First-principles data

r²SCAN run on NaSr3LaTi5O15 (I-42m) finished: mean atomic volume = 11.8 Å^3/atom
r²SCAN run on Au4YCs (#191) finished: bulk modulus B = 44 GPa